First-principles data

[HSE] monoclinic GaAlIn2S2TeSe in Pm (remark: doubtful: it includes the strain energy of another functional's geometry): energy of mixing from In2Ga2S2TeSe and In2Al2S2TeSe in the Pm structure = -8.984 meV/atom